First-principles data

HSE06 predicts that the tantalum-oxygen pair (Ta_Zr–O_i) in monoclinic ZrO2 (P21/c) (remark: Ta_Zr–O_i(-2) is lower with its parts further apart; shallow levels aren't counted) has a lowest stable q of -2 e. HSE06 predicts that Si on Hf's site next to Ti on Hf's site in HfO2 (Pca21) (remark: Si_Hf–Ti_Hf(-4) may not be converged; shallow levels aren't counted) has a lowest stable q of -4 e.